Calculated properties

Q: What does LC-ωPBE-D3(BJ)/SMD//B3LYP-D4 give for the aqueous cleavage of the Ge-O bond of Ge(GeH3)3-OH (a cluster model of germanium) by HF2⁻ (3 additional explicit water molecules, 1 M etchant, associative pathway, not the lowest path found) (remark: this method missed its lab check; rough, as a constrained structure stands in for a saddle)?
A: The free energy of activation ΔG$_{act}$ (25 °C, max. rise from reactants or any prior minimum) is 52.5 kJ/mol.

Task: estimate the r2SCAN meta-GGA result for a $\mathrm{O_{i}}$ center in cubic zirconium carbide (ZrC) [Fm$\bar{3}$m, #225] (minimum-energy configuration, O_C plus kicked-out C, O coordination 6 Zr + 1 C, off-lattice host C).
Answer: minimum O-Zr distance 2.38 Å, minimum O-C distance 2.86 Å and distance from O to the nearest ideal C lattice site (vacant) 0.07 Å

Q: What does ωB97M-V/SMD//B3LYP-D4 give for the first transition state in the aqueous cleavage of the Si-O bond of Si(OSiH3)(OH)2-OSiH3 (a cluster model of SiO2) by water (no further explicit waters, etchant at 1 mol/L, associative path; at this point: Si-O forms)?
A: The WBI(Si–O_leaving) is 0.63, the intrinsic atomic orbital partial charge on the central silicon atom is 1.89 e, the IAO partial charge of the leaving oxygen atom is -1.03 e and the Wiberg bond index (WBI) for the incipient Si–O bond is 0.35.

Task: estimate the LAK on r2SCAN geometries result for an O atom (neighbours Zn at 1.95 Å (which has 4 O), In at 2.16 Å (5 O), In at 2.17 Å (5 O); 3.26 Å from the defect) at an O vacancy with one H 3.6 Å away (charge 0; as H on metal; the missing O was bonded to 1 In, 1 Ga and 2 Zn; the metals nearest to the vacant site are In at 2.0 Å, In at 2.0 Å, Zn at 2.1 Å, Ga at 2.6 Å and Zn at 3.3 Å) in amorphous InGaZnO_x (In/Ga/Zn molar ratio 1/1/2) (remark: a learned potential made the glass; it may ionize in a larger cell; this form is never the stable one in HSE06).
Answer: s-orbital spin population in the atom's PAW sphere 0.009 electrons and p spin population ρ$_p$ inside the atom's PAW sphere 0.045 electrons

Task: estimate the r2SCAN meta-GGA result for Ta_Si at the Si core of the basal-plane 30° Shockley partial dislocation in hexagonal silicon carbide (SiC) [P6$_3$mc, #186] (4H polytype, Burgers vector 1/3⟨1-100⟩, line along ⟨11-20⟩, glide plane (0001), core structure: glide set, with its core atoms paired along the line, one defect per 12.3 Å of line) (remark: this method missed its lab check in Si).
Answer: E$_b$ to the dislocation (q = +1, E$_b$ > 0 attractive) 0.74 eV and E$_b$ to the dislocation (q = 0, E$_b$ > 0 attractive) 1.15 eV

Task: estimate the r2SCAN+rVV10 result for nonpolar orthorhombic Pbcn Hf$_{0.5}$Zr$_{0.5}$O$_2$ co-doped with 12.5% Ta on the cation sublattice and 6.25% N on the anion sublattice (σ = 0, single SQS configuration, Hf$_{14}$Zr$_{14}$Ta$_4$O$_{60}$N$_4$).
Answer: volume/cation 36.22 Å³

Task: estimate the HSE06 hybrid DFT result for O-vacancy defect near the interface of an amorphous Al$_2$O$_3$ film on amorphous SiO$_2$ (1.2 angstroms inside the Al$_2$O$_3$ (amorphous) from interface 2) (remark: one site in one model; shallow levels aren't counted; a lower structure may be missing).
Answer: stable defect charge at E$_F$ − E$_V$ = 0, with E$_V$ that of a-Al$_2$O$_3$ 2 e and stable charge q with the Fermi energy at the amorphous Al$_2$O$_3$ conduction-band edge -2 e

Task: estimate the optB88-vdW//rev-vdW-DF2 result for an adlayer of NiCp on Al-terminated NiAl(100) (simulation cell of 1.0 nm² in the surface plane) (remark: not checked against measurements).
Answer: mean formation energy per adsorbate at 1.0 per nm², against Ni(s), CH$_4$(g) and H$_2$(g) 3.52 eV, mean formation energy per adsorbate at 2.0 per nm², against Ni(s), CH$_4$(g) and H$_2$(g) 3.59 eV, mean formation energy per adsorbate at 3.0 per nm², against Ni(s), CH$_4$(g) and H$_2$(g) 3.69 eV and mean formation energy per adsorbate at 4.0 per nm², against Ni(s), CH$_4$(g) and H$_2$(g) 4.18 eV

Task: estimate the HSE06 band edges on the r2SCAN+rVV10 line-up result for a short-circuited TaN(111)/Hf$_{0.5}$Zr$_{0.5}$O$_2$(001)/TaN(111) capacitor with a polar Pca2_1 film and Ta-terminated electrodes (10 cation layers, ordered alloy, rock-salt TaN strained to match the film, abrupt interfaces, single domain, polarization referenced to cubic fluorite) (remark: this method missed its lab check; an electrode reconstructed).
Answer: E$_C$ − E$_F$ at the interface that the polarisation points away from 1.46 eV, E$_C$ − E$_F$ at the interface that the polarisation points towards 2.25 eV, Schottky barrier for holes Φ$_{Bp}$ (P away from the contact) 4.31 eV and Φ$_p$ (P pointing toward the interface) 3.52 eV

Task: estimate the PBE0-D3(BJ) on r2SCAN+rVV10 geometries result for the reaction Zr-O + H2S → Zr-SH + H-O of one molecule with one Zr-O bond in ZrO$_2$ with an amorphous structure (attack on Zr bonded to 6 O, cleaving one typical 2.04 Å bond to O that links 3 Zr, at 106° and 142° to that bond) (remark: barely checked against measurements; a learned potential made the glass; other bonds change too; probably about 0.2 eV too low, to judge by coupled cluster on molecules; the search is unsure in glasses with a metal; the attacked bond doesn't fully break).
Answer: barrier height ΔE‡ relative to the infinitely separated molecule and glass 2.71 eV and activation energy E$_a$ from the lowest-energy pre-reaction state at the bond 0.74 eV

Task: estimate the r2SCAN meta-GGA result for $\mathrm{B_{i}}$ diffusion in orthorhombic titanium disilicide (TiSi$_2$) [Cmcm, #63] (on the way B takes a site of Si and pushes that atom out, at the highest saddle for diffusion along [001], B next to 2 Ti and 4 Si) (remark: rough, from a coarse k-mesh).
Answer: relaxation volume 11.2 Å³

Q: What does harmonic transition-state theory on optB88-vdW//rev-vdW-DF2 give for the reaction Ti(N(CH3)2)2Cl2* → Ti(CH3NCH2)(N(CH3)2)Cl2* + H* on Al-terminated γ-TiAl(110) precovered with 3.7 N(CH3)2 per nm² (simulation cell of 1.37 nm² in the surface plane) (remark: the same calculation in rev-vdW-DF2 missed its lab check on clean surfaces' barriers; the program warned about an electronic state; no saddle was found on the path; may be too fast, as any rise to the separated fragments isn't counted)?
A: The log10 k$_{fwd}$ (s⁻¹) at 200 °C is -1.9, the log10 k$_{fwd}$ (s⁻¹) at 300 °C is 0.9, the log10 k$_{fwd}$ (s⁻¹) at 400 °C is 2.9 and the base-10 logarithm of the reaction probability per incident gas molecule at 300 °C, if not blocked by the layer is -10.0.

Task: estimate the GGA-PBEsol result for a random distribution of Pd on the Rh sublattice of cubic rhodium (Rh) [Fm$\bar{3}$m, #225] (25.0 for every 100 atomic sites of the perfect crystal).
Answer: typical Pd–Pd nearest-neighbor distance 2.69 Å, typical d$_{NN}$(Pd→Rh) 2.67 Å and typical Rh–Rh nearest-neighbor distance 2.64 Å

Task: estimate the HSE06-D3(BJ) on r2SCAN+rVV10 geometries result for one fluorine atom on suspended defect-free monolayer 1H-WSe$_2$ (remark: barely checked against measurements).
Answer: adsorption energy at the most favorable site (isolated-atom reference, positive if exothermic) 1.25 eV and adsorption energy vs ½ F$_2$ at the lowest-energy site -0.50 eV

Task: estimate the rev-vdW-DF2//r2SCAN+rVV10 result for the reaction Sc* + 3 F* + 3 HNMe2(g) → Sc vacancy + Sc(NMe2)3(g) + 3 HF(g) at a top Sc atom (originally bonded to 5 F) on ScF$_3$(100), fivefold site (lateral cell area of 1.62 nm²) (remark: r2SCAN+rVV10 missed its lab check on which materials etch; includes a rearrangement of the surface; the vacancy's form may be peculiar to r2SCAN+rVV10).
Answer: overall ΔE per removed atom 9.00 eV

Q: What does PBEsol ΔSCF on r2SCAN+rVV10 geometries give for a C atom (in C6H16N2Zr; bonded to 3 H and C; one of 2 alike) of the adsorbed product of the step O-H* + O-Zr(NEtMe)3* → (O)2Zr(NEtMe)2* + HNEtMe (earlier: Zr(NEtMe)4 binds at O-H and loses NEtMe as HNEtMe) on hydroxyl-covered hexagonal La$_2$O$_3$(0001) bearing 10.0 OH groups per square nanometer (adsorbed at a surface density of 0.83 × 10¹⁴ per cm²) (remark: its lab check passed, but had no case like this; one of several forms of this termination; the surface is metastable, as it has a lower form; the product may have lower forms; a little less sure, as it converged slowly)?
A: The C 1s binding energy (referenced to the vacuum level of the adsorbate-free surface, calibrated to one measured line) is 288.51 eV.

Task: estimate the r2SCAN with semicore states result for a Zn atom (bonded to 4 O at 1.88 to 2.13 Å) in In-Zn-O in the amorphous phase (In:Zn at. ratio 1:3) (defect-free, melt-quenched sample 5) (remark: such values missed their lab check; a learned potential made the glass).
Answer: ⁶⁷Zn NMR quadrupolar coupling parameter C_Q 26.6 MHz

Task: estimate the HSE06 hybrid DFT result for C on O's site with added H near the interface of amorphous SiO2 on amorphous InGaZnO4 (model 2) (6.6 Å into the amorphous InGaZnO4 from interface 1) (remark: one site in one model).
Answer: net spin magnetic moment in charge state +1 0.00 Bohr magnetons

Task: estimate the ωB97M-V/C-PCM//B3LYP-D4 result for hydrolytic Si–N scission by the acid H$_3$O⁺(aq) in a Si(NH$_2$)$_3$-NH$_2$ cluster representing silicon nitride (no additional explicit waters, 1 M etchant, associative pathway) (remark: this method missed its lab check; with so few waters the separated reactants lie too high, so the etchant seems too reactive).
Answer: Gibbs free energy of the reactant complex relative to the separated reactants at 25 °C -114.6 kJ/mol, G(TS1) − G(separated reactants) for Si–O bond formation with H transfer at 25 °C -57.3 kJ/mol, Gibbs free energy of the intermediate (adduct) relative to the separated reactants at 25 °C -182.1 kJ/mol, G(TS2) − G(separated reactants) for the Si–N bond-breaking step at 25 °C -150.3 kJ/mol and ΔG$_{PC}$ relative to isolated reactants (T = 25 °C) -173.6 kJ/mol

Task: estimate the r2SCAN+rVV10 result for a short-circuited TiN(111)/ZrO$_2$(001)/TiN(111) capacitor with a polar Pca2_1 film and Ti-terminated electrodes (8 cation planes thick, rock-salt TiN strained to fit the film, abrupt single-domain model, polarization counted from cubic fluorite, with 1/2 O removed and 1/2 F added for each outermost cation at its top interface, polarized toward the top interface, planes counted from the interface that the polarization points away from) (remark: not checked against measurements).
Answer: plane-resolved DOS at E = E$_F$ in cation plane no. 7 0.077 per eV per cation and plane-resolved DOS at E = E$_F$ in cation plane no. 8 0.28 per eV per cation

Task: estimate the binary-encounter-Bethe (BEB) theory on G0W0 levels//ωB97X-D3(BJ) result for gaseous Zn(CH2Ph)Cl (name: (benzyl)chlorozinc) (remark: not checked against measurements).
Answer: total electron impact ionisation cross-section at 70 eV 22.9 Å², total electron impact ionisation cross-section at 100 eV 22.3 Å², total electron impact ionisation cross-section at 200 eV 18.0 Å², total electron impact ionisation cross-section at 500 eV 10.9 Å² and total electron impact ionisation cross-section at 1000 eV 6.71 Å²

Q: What does r2SCAN with half a core hole give for an O atom (neighbours Zn at 1.97 Å (which has 4 O), In at 2.07 Å (5 O), Zn at 2.10 Å (5 O), Zn at 2.41 Å (4 O); 2.37 Å from the defect) at an O vacancy (charge +2; the missing O was bonded to 2 In and 2 Zn; nearest metals Zn at 2.3 Å, Zn at 2.3 Å, In at 2.7 Å, In at 3.0 Å and Zn at 3.0 Å) in In-Zn-O in the amorphous phase (In:Zn at. ratio 1:2) (broadening = 1 eV, energy calibrated to expt. ZnO peak) (remark: not checked against measurements; a learned potential made the glass)?
A: The O K-edge σ$_{abs}$ at peak 1 of 3 is 1.34 Mb, the maximum cross-section σ$_{max}$ of O K-edge absorption peak 2 of 3 is 0.70 Mb and the O K-edge XAS peak height (absolute cross section, 3rd of 3 peaks) is 0.70 Mb.

Q: What does PBEsol on r2SCAN+rVV10 geometries give for C-alloyed anatase TiO$_2$ with 1 C on the Ti sublattice per 16 formula units (stress-free, space group P1, the ideal anatase cell's axes a ≤ b) (remark: this method missed its lab check)?
A: The clamped-ion permittivity ε$_∞$,a is 6.51, the high-frequency dielectric constant along b is 6.18 and the clamped-ion dielectric constant in the c direction is 5.89.

Q: What does r2SCAN meta-GGA give for InP [P63mc] (wurtzite structure, in shear on (0001) along [2-1-10], other stresses relaxed)?
A: The shear component of the Cauchy stress at an imposed shear strain of 21% is 4.93 GPa, the shear component of the Cauchy stress at an imposed shear strain of 24.5% is 5.37 GPa, the shear component of the Cauchy stress at an imposed shear strain of 28% is 5.63 GPa, the shear component of the Cauchy stress at an imposed shear strain of 31.5% is 5.64 GPa, the shear component of the Cauchy stress at an imposed shear strain of 33.2% is 5.59 GPa and the shear component of the Cauchy stress at an imposed shear strain of 35% is 5.39 GPa.